Relaxed structures from a DFT study of interstitial Fe at the 30° Shockley partial in Ge (Fd-3m)

They can include metastable forms and reference structures, such as a clean host or a free molecule. Learned potentials proposed many of the starting structures, and made any amorphous part.

The defect in the dipole's cell (FeGe576, charge -2, net moment 3.8 μB), relaxed in r2SCAN:
577
Lattice="21.4749 -19.7064 0.976 20.3655 19.7064 -0.8394 0 0 16.0607" pbc="T T T"
Ge 12.511 9.426 -0.333
Ge 28.77 10.247 -0.278
Ge 17.221 6.144 -0.155
Ge 26.493 6.959 -0.183
Ge 26.469 9.408 -0.192
Ge 14.85 10.245 -0.212
Ge 14.874 12.718 -0.195
Ge 17.277 3.685 -0.084
Ge 24.242 3.681 -0.071
Ge 24.187 6.136 -0.128
Ge 19.543 6.957 -0.126
Ge 19.524 9.416 -0.143
Ge 21.844 10.233 -0.139
Ge 21.852 12.691 -0.111
Ge 17.218 13.519 -0.12
Ge 24.168 13.511 -0.138
Ge 24.207 15.969 -0.072
Ge 21.94 2.858 -0.043
Ge 17.279 15.98 -0.046
Ge 19.621 16.808 -0.018
Ge 19.747 -0.418 0.093
Ge 15.196 0.403 0.083
Ge 22.047 0.402 0.068
Ge 17.583 -3.695 0.227
Ge 19.885 -2.873 0.198
Ge 12.933 -0.433 0.166
Ge 12.968 -2.904 0.296
Ge 26.871 -2.87 0.277
Ge 29.325 -6.951 0.431
Ge 10.745 -6.306 0.465
Ge 31.661 -6.089 0.537
Ge 10.739 -3.899 0.465
Ge 31.661 -3.597 0.476
Ge 8.408 -7.028 0.587
Ge 6.142 -2.896 0.706
Ge 34.032 -2.819 0.876
Ge 6.207 -0.411 0.878
Ge 3.953 0.427 0.974
Ge 41.304 -0.427 1.112
Ge 39.021 0.411 1.166
Ge 4.23 2.886 1.196
Ge 34.295 -0.366 1.32
Ge 6.597 3.686 1.277
Ge 6.645 6.153 1.369
Ge 34.556 3.748 1.482
Ge 34.577 6.19 1.537
Ge 8.994 6.94 1.584
Ge 11.344 10.272 1.648
Ge 32.239 3.007 1.705
Ge 29.937 7.041 1.703
Ge 29.93 9.47 1.715
Ge 9.6 -0.654 1.801
Ge 11.434 2.808 1.761
Ge 13.752 3.67 1.844
Ge 13.709 6.136 1.754
Ge 27.656 6.157 1.82
Ge 16.037 6.96 1.835
Ge 16.027 9.425 1.809
Ge 25.311 10.226 1.826
Ge 25.312 12.676 1.85
Ge 18.455 2.861 1.949
Ge 25.407 2.867 1.944
Ge 27.701 3.702 1.872
Ge 20.709 6.136 1.891
Ge 23.022 6.954 1.88
Ge 23 9.408 1.866
Ge 18.357 10.236 1.862
Ge 18.375 12.698 1.889
Ge 20.702 13.516 1.907
Ge 30.084 -0.388 2.026
Ge 20.766 3.679 1.953
Ge 20.756 15.975 1.979
Ge 23.079 16.805 1.961
Ge 16.284 -0.421 2.143
Ge 23.217 -0.421 2.087
Ge 11.749 0.382 2.147
Ge 18.583 0.407 2.099
Ge 25.503 0.41 2.062
Ge 18.762 -16.823 2.187
Ge 21.082 -15.991 2.168
Ge 21.134 -13.532 2.246
Ge 21.06 -3.695 2.217
Ge 16.418 -2.878 2.233
Ge 23.369 -2.875 2.223
Ge 16.517 -12.696 2.306
Ge 23.459 -12.712 2.264
Ge 23.476 -10.25 2.296
Ge 16.519 -10.246 2.335
Ge 18.829 -9.426 2.294
Ge 25.805 -9.434 2.346
Ge 18.806 -6.971 2.285
Ge 25.794 -6.97 2.327
Ge 21.118 -6.151 2.274
Ge 14.126 -3.714 2.301
Ge 28.078 -3.678 2.325
Ge 32.251 0.642 2.349
Ge 14.169 -6.167 2.354
Ge 28.123 -6.144 2.409
Ge 9.581 -3.011 2.44
Ge 30.397 -2.815 2.409
Ge 30.491 -10.28 2.514
Ge 11.891 -9.461 2.463
Ge 11.879 -7.023 2.487
Ge 32.842 -6.949 2.578
Ge 7.253 -6.218 2.615
Ge 7.276 -3.78 2.659
Ge 35.191 -6.155 2.782
Ge 7.575 0.373 2.805
Ge 35.236 -3.686 2.862
Ge 37.61 -2.894 2.949
Ge 2.846 -0.429 2.976
Ge 0.569 0.414 3.032
Ge 37.908 -0.437 3.169
Ge 35.649 0.391 3.262
Ge 7.797 2.824 3.266
Ge 35.693 2.876 3.44
Ge 10.172 6.078 3.628
Ge 33.425 7.004 3.567
Ge 10.168 3.582 3.695
Ge 31.098 3.881 3.694
Ge 31.086 6.289 3.701
Ge 12.507 6.938 3.735
Ge 12.513 9.422 3.685
Ge 28.776 10.255 3.747
Ge 26.495 6.97 3.834
Ge 26.472 9.42 3.825
Ge 14.851 10.24 3.806
Ge 14.875 12.711 3.826
Ge 14.947 2.854 3.897
Ge 28.865 2.891 3.874
Ge 17.269 3.679 3.936
Ge 24.243 3.685 3.946
Ge 17.214 6.14 3.862
Ge 24.19 6.141 3.888
Ge 19.538 6.955 3.891
Ge 19.522 9.415 3.873
Ge 21.843 10.233 3.878
Ge 21.858 12.693 3.904
Ge 17.215 13.517 3.9
Ge 24.177 13.513 3.876
Ge 24.226 15.972 3.94
Ge 28.91 0.419 4.014
Ge 21.941 2.861 3.973
Ge 17.274 15.978 3.98
Ge 19.612 16.806 4.003
Ge 19.774 -0.417 4.104
Ge 26.639 -0.412 4.096
Ge 15.073 0.401 4.133
Ge 22.064 0.406 4.085
Ge 22.22 -16.82 4.165
Ge 17.628 -15.986 4.219
Ge 24.557 -15.989 4.19
Ge 17.588 -3.7 4.241
Ge 19.888 -2.873 4.213
Ge 12.766 -0.458 4.245
Ge 17.665 -13.529 4.293
Ge 24.617 -13.528 4.274
Ge 19.98 -12.706 4.264
Ge 26.956 -12.716 4.342
Ge 19.989 -10.248 4.298
Ge 22.308 -9.429 4.301
Ge 15.34 -6.978 4.348
Ge 22.289 -6.971 4.289
Ge 17.644 -6.154 4.294
Ge 24.61 -6.155 4.318
Ge 24.555 -3.696 4.252
Ge 12.97 -2.905 4.319
Ge 26.869 -2.862 4.294
Ge 13.063 -10.271 4.435
Ge 26.983 -10.246 4.367
Ge 15.362 -9.428 4.353
Ge 29.333 -6.946 4.443
Ge 29.322 -9.43 4.493
Ge 10.696 -6.172 4.492
Ge 31.671 -6.088 4.544
Ge 10.682 -3.71 4.499
Ge 31.686 -3.594 4.478
Ge 8.399 -7.01 4.611
Ge 6.186 -2.929 4.714
Ge 6.403 -0.462 4.829
Ge 34.079 -2.85 4.874
Ge 4.102 0.405 4.944
Ge 32.305 0.641 4.921
Ge 34.456 -0.414 5.236
Ge 41.257 -0.429 5.161
Ge 38.982 0.412 5.225
Ge 4.252 2.875 5.202
Ge 6.611 3.677 5.274
Ge 6.654 6.148 5.374
Ge 34.584 3.77 5.472
Ge 34.587 6.207 5.549
Ge 32.286 2.992 5.6
Ge 8.999 6.939 5.594
Ge 29.943 7.027 5.742
Ge 29.935 9.459 5.741
Ge 11.343 10.273 5.662
Ge 11.402 2.791 5.792
Ge 13.698 6.124 5.776
Ge 27.655 6.157 5.834
Ge 16.024 9.419 5.827
Ge 25.309 10.224 5.845
Ge 30.268 -0.359 5.942
Ge 13.733 3.652 5.867
Ge 27.699 3.703 5.878
Ge 20.711 6.137 5.907
Ge 16.03 6.952 5.854
Ge 23.023 6.954 5.896
Ge 22.998 9.408 5.882
Ge 18.355 10.233 5.878
Ge 18.377 12.694 5.904
Ge 25.305 12.672 5.874
Ge 20.705 13.516 5.921
Ge 18.459 2.863 5.963
Ge 25.407 2.867 5.959
Ge 20.769 3.681 5.969
Ge 20.762 15.975 5.991
Ge 23.087 16.807 5.969
Ge 16.318 -0.423 6.114
Ge 23.213 -0.42 6.116
Ge 18.606 0.408 6.091
Ge 25.5 0.411 6.093
Ge 18.756 -16.819 6.208
Ge 21.078 -15.987 6.188
Ge 21.06 -3.693 6.234
Ge 16.422 -2.879 6.241
Ge 23.369 -2.874 6.24
Ge 21.131 -13.528 6.265
Ge 16.526 -12.689 6.316
Ge 23.456 -12.704 6.282
Ge 16.522 -10.24 6.35
Ge 23.478 -10.242 6.312
Ge 18.832 -9.422 6.311
Ge 18.807 -6.968 6.304
Ge 25.805 -6.959 6.341
Ge 21.118 -6.15 6.291
Ge 14.132 -3.718 6.323
Ge 28.104 -3.657 6.334
Ge 11.576 0.357 6.272
Ge 11.892 -9.467 6.447
Ge 25.809 -9.426 6.363
Ge 11.883 -7.03 6.448
Ge 14.175 -6.171 6.362
Ge 28.137 -6.129 6.42
Ge 30.438 -2.795 6.408
Ge 30.492 -10.28 6.528
Ge 32.837 -6.947 6.595
Ge 7.245 -6.223 6.647
Ge 9.548 -3 6.591
Ge 7.253 -3.788 6.713
Ge 35.187 -6.163 6.803
Ge 35.234 -3.698 6.891
Ge 2.902 -0.425 6.939
Ge 7.393 0.411 6.93
Ge 37.595 -2.89 6.971
Ge 0.616 0.414 7.011
Ge 37.795 -0.422 7.208
Ge 9.53 -0.648 7.267
Ge 35.514 0.44 7.295
Ge 7.762 2.846 7.3
Ge 35.664 2.907 7.461
Ge 10.164 6.084 7.647
Ge 33.426 7.01 7.58
Ge 10.149 3.59 7.718
Ge 31.153 3.725 7.674
Ge 31.127 6.176 7.695
Ge 12.511 9.426 7.7
Ge 12.501 6.942 7.752
Ge 26.47 9.408 7.841
Ge 14.85 10.241 7.823
Ge 28.773 10.241 7.765
Ge 14.875 12.711 7.845
Ge 14.962 2.853 7.909
Ge 28.872 2.89 7.874
Ge 17.275 3.686 7.95
Ge 17.22 6.145 7.878
Ge 24.188 6.136 7.905
Ge 19.542 6.958 7.907
Ge 26.494 6.959 7.851
Ge 19.522 9.416 7.89
Ge 21.842 10.234 7.894
Ge 21.851 12.692 7.922
Ge 17.216 13.52 7.912
Ge 24.166 13.512 7.895
Ge 29.053 0.439 7.955
Ge 21.941 2.858 7.989
Ge 24.243 3.681 7.962
Ge 17.278 15.981 7.993
Ge 24.206 15.969 7.961
Ge 19.619 16.808 8.015
Ge 19.749 -0.417 8.131
Ge 26.749 -0.406 8.067
Ge 15.194 0.403 8.117
Ge 22.051 0.402 8.112
Ge 22.23 -16.82 8.175
Ge 17.616 -15.987 8.239
Ge 24.567 -15.992 8.195
Ge 19.885 -2.873 8.23
Ge 12.931 -0.433 8.199
Ge 17.659 -13.529 8.311
Ge 24.622 -13.53 8.282
Ge 19.976 -12.707 8.282
Ge 19.991 -10.248 8.313
Ge 22.31 -9.427 8.317
Ge 22.296 -6.967 8.303
Ge 17.636 -6.151 8.311
Ge 24.618 -6.149 8.331
Ge 17.583 -3.696 8.258
Ge 24.567 -3.688 8.263
Ge 12.967 -2.904 8.328
Ge 26.888 -2.859 8.303
Ge 26.962 -12.723 8.352
Ge 26.985 -10.251 8.38
Ge 15.357 -9.433 8.37
Ge 15.331 -6.982 8.366
Ge 13.047 -10.251 8.45
Ge 29.321 -9.431 8.506
Ge 29.33 -6.946 8.458
Ge 10.745 -6.307 8.497
Ge 10.739 -3.9 8.497
Ge 31.677 -3.59 8.499
Ge 8.41 -7.033 8.625
Ge 31.665 -6.085 8.562
Ge 6.141 -2.894 8.739
Ge 34.06 -2.845 8.89
Ge 6.206 -0.41 8.911
Ge 3.952 0.427 9.007
Ge 41.291 -0.426 9.145
Ge 39.002 0.409 9.209
Ge 4.229 2.886 9.228
Ge 34.338 -0.401 9.26
Ge 6.596 3.686 9.308
Ge 6.645 6.153 9.399
Ge 34.558 3.762 9.509
Ge 34.579 6.199 9.565
Ge 8.993 6.942 9.614
Ge 32.266 2.955 9.683
Ge 29.969 6.982 9.73
Ge 29.946 9.427 9.743
Ge 11.342 10.276 9.679
Ge 9.6 -0.655 9.833
Ge 11.433 2.808 9.792
Ge 13.708 6.137 9.786
Ge 27.667 6.148 9.845
Ge 16.025 9.426 9.845
Ge 13.751 3.67 9.876
Ge 27.714 3.695 9.894
Ge 20.71 6.135 9.923
Ge 16.036 6.961 9.869
Ge 23.024 6.953 9.912
Ge 23 9.407 9.897
Ge 18.355 10.237 9.894
Ge 25.312 10.224 9.858
Ge 18.372 12.698 9.922
Ge 25.312 12.674 9.881
Ge 20.699 13.517 9.939
Ge 30.174 -0.383 10.003
Ge 18.456 2.861 9.98
Ge 25.422 2.862 9.967
Ge 20.768 3.679 9.985
Ge 20.753 15.976 10.013
Ge 23.076 16.806 9.993
Ge 23.268 -0.418 10.111
Ge 18.583 0.406 10.133
Ge 25.575 0.407 10.079
Ge 18.756 -16.822 10.222
Ge 21.078 -15.991 10.199
Ge 21.068 -3.691 10.246
Ge 16.284 -0.422 10.175
Ge 11.747 0.382 10.18
Ge 32.365 0.604 10.235
Ge 21.131 -13.532 10.278
Ge 16.52 -12.693 10.336
Ge 23.458 -12.711 10.295
Ge 23.477 -10.249 10.327
Ge 18.831 -9.423 10.325
Ge 18.81 -6.968 10.314
Ge 21.123 -6.148 10.303
Ge 14.126 -3.717 10.332
Ge 16.417 -2.879 10.264
Ge 23.38 -2.873 10.252
Ge 16.521 -10.244 10.365
Ge 25.805 -9.433 10.376
Ge 25.798 -6.968 10.356
Ge 14.169 -6.171 10.385
Ge 28.126 -6.142 10.437
Ge 28.093 -3.675 10.35
Ge 30.412 -2.813 10.434
Ge 30.489 -10.278 10.544
Ge 11.893 -9.468 10.493
Ge 11.879 -7.029 10.517
Ge 9.581 -3.012 10.471
Ge 32.835 -6.942 10.612
Ge 7.253 -6.219 10.648
Ge 7.276 -3.78 10.691
Ge 35.184 -6.152 10.818
Ge 7.576 0.375 10.836
Ge 35.227 -3.684 10.906
Ge 37.6 -2.889 10.984
Ge 2.84 -0.428 11.006
Ge 0.559 0.414 11.063
Ge 37.86 -0.428 11.211
Ge 35.586 0.399 11.276
Ge 7.798 2.825 11.296
Ge 35.67 2.879 11.472
Ge 33.427 6.994 11.601
Ge 10.167 3.584 11.726
Ge 31.132 3.782 11.715
Ge 10.172 6.08 11.658
Ge 31.111 6.215 11.745
Ge 12.511 9.427 11.715
Ge 12.506 6.941 11.765
Ge 14.847 10.248 11.84
Ge 28.785 10.236 11.769
Ge 14.947 2.853 11.927
Ge 28.869 2.889 11.904
Ge 17.214 6.139 11.893
Ge 24.197 6.136 11.916
Ge 19.538 6.955 11.921
Ge 26.504 6.961 11.861
Ge 19.522 9.415 11.903
Ge 26.476 9.412 11.853
Ge 21.843 10.234 11.908
Ge 14.867 12.721 11.864
Ge 21.858 12.693 11.934
Ge 17.211 13.52 11.931
Ge 24.177 13.513 11.906
Ge 29.016 0.43 12.023
Ge 21.95 2.859 12
Ge 17.269 3.678 11.966
Ge 24.254 3.68 11.972
Ge 17.266 15.98 12.012
Ge 24.226 15.972 11.97
Ge 19.605 16.808 12.035
Ge 19.791 -0.417 12.128
Ge 26.72 -0.413 12.129
Ge 22.088 0.404 12.104
Ge 22.215 -16.82 12.197
Ge 24.553 -15.991 12.221
Ge 19.892 -2.873 12.242
Ge 15.071 0.4 12.163
Ge 17.612 -15.991 12.252
Ge 17.66 -13.533 12.326
Ge 24.615 -13.53 12.304
Ge 19.975 -12.708 12.296
Ge 19.988 -10.249 12.328
Ge 22.307 -9.429 12.331
Ge 22.291 -6.969 12.319
Ge 17.646 -6.155 12.324
Ge 24.614 -6.153 12.348
Ge 17.591 -3.7 12.27
Ge 24.564 -3.692 12.281
Ge 12.97 -2.907 12.35
Ge 26.885 -2.868 12.325
Ge 12.765 -0.46 12.275
Ge 26.954 -12.718 12.372
Ge 26.98 -10.248 12.397
Ge 15.361 -9.433 12.385
Ge 15.341 -6.982 12.379
Ge 13.062 -10.28 12.467
Ge 29.318 -9.432 12.523
Ge 29.326 -6.949 12.475
Ge 10.697 -6.177 12.521
Ge 10.682 -3.714 12.529
Ge 31.673 -3.588 12.519
Ge 8.404 -7.024 12.636
Ge 31.658 -6.081 12.578
Fe 32.036 0.636 12.641
Ge 6.185 -2.926 12.743
Ge 34.047 -2.812 12.897
Ge 6.401 -0.46 12.857
Ge 4.101 0.406 12.973
Ge 41.242 -0.427 13.191
Ge 34.233 -0.345 13.21
Ge 4.251 2.876 13.231
Ge 38.961 0.41 13.258
Ge 6.611 3.678 13.303
Ge 6.654 6.148 13.404
Ge 34.557 3.755 13.516
Ge 34.58 6.193 13.587
Ge 8.999 6.941 13.624
Ge 32.276 2.917 13.709
Ge 11.342 10.279 13.693
Ge 11.402 2.791 13.821
Ge 13.697 6.125 13.805
Ge 29.954 7.007 13.768
Ge 29.939 9.444 13.765
Ge 13.733 3.653 13.896
Ge 27.706 3.695 13.917
Ge 20.713 6.135 13.934
Ge 27.661 6.15 13.866
Ge 16.029 6.953 13.883
Ge 23.026 6.951 13.922
Ge 16.023 9.42 13.856
Ge 23 9.406 13.91
Ge 18.355 10.233 13.907
Ge 25.311 10.221 13.872
Ge 18.377 12.695 13.932
Ge 25.307 12.67 13.901
Ge 20.705 13.516 13.949
Ge 18.462 2.861 13.991
Ge 25.413 2.863 13.99
Ge 20.772 3.679 13.995
Ge 20.762 15.975 14.019
Ge 23.087 16.808 13.998
Ge 16.322 -0.424 14.139
Ge 23.232 -0.42 14.138
Ge 30.201 -0.382 14.092
Ge 18.611 0.407 14.113
Ge 25.527 0.406 14.114
Ge 18.744 -16.823 14.241
Ge 21.068 -15.99 14.219
Ge 21.126 -13.532 14.295
Ge 23.451 -12.708 14.312
Ge 23.473 -10.248 14.343
Ge 18.83 -9.425 14.342
Ge 18.807 -6.97 14.334
Ge 21.119 -6.151 14.321
Ge 21.062 -3.694 14.262
Ge 16.423 -2.88 14.27
Ge 23.373 -2.875 14.268
Ge 11.576 0.357 14.301
Ge 16.518 -12.696 14.352
Ge 16.52 -10.245 14.382
Ge 25.802 -9.435 14.393
Ge 25.794 -6.971 14.373
Ge 14.175 -6.173 14.392
Ge 14.133 -3.72 14.352
Ge 28.087 -3.684 14.372
Ge 11.893 -9.472 14.478
Ge 11.883 -7.034 14.479
Ge 28.122 -6.148 14.454
Ge 30.405 -2.82 14.458
Ge 30.491 -10.278 14.558
Ge 32.832 -6.939 14.625
Ge 9.548 -3.001 14.62
Ge 7.246 -6.225 14.668
Ge 7.254 -3.789 14.739
Ge 35.175 -6.132 14.835
Ge 35.211 -3.654 14.918
Ge 32.379 0.638 14.945
Ge 37.588 -2.883 15.002
Ge 2.902 -0.425 14.965
Ge 0.616 0.413 15.035
Ge 7.394 0.412 14.958
Ge 37.779 -0.419 15.248
Ge 9.53 -0.648 15.295
Ge 35.468 0.405 15.308
Ge 7.762 2.847 15.33
Ge 35.65 2.88 15.495
Ge 33.421 7.011 15.617
Ge 10.15 3.59 15.748
Ge 31.132 3.776 15.733
Ge 10.164 6.084 15.677
Ge 31.109 6.215 15.764
Ge 12.502 6.942 15.781
Ge 14.963 2.852 15.938
Ge 28.866 2.89 15.925
Ge 28.958 0.429 16.037
Ge 26.682 -0.417 16.144
Ge 22.229 -16.82 16.203
Ge 24.566 -15.993 16.224
Ge 17.602 -15.996 16.274
Ge 17.655 -13.537 16.343
Ge 24.621 -13.531 16.312
Ge 19.972 -12.712 16.313
Ge 19.986 -10.253 16.344
Ge 22.305 -9.432 16.348
Ge 22.289 -6.973 16.335
Ge 17.636 -6.151 16.341
Ge 24.555 -3.697 16.297
Ge 26.961 -12.725 16.382
Ge 26.983 -10.253 16.411
Ge 15.357 -9.431 16.401
Ge 15.331 -6.981 16.397
Ge 24.61 -6.156 16.364
Ge 13.048 -10.25 16.485
Ge 29.32 -9.434 16.538
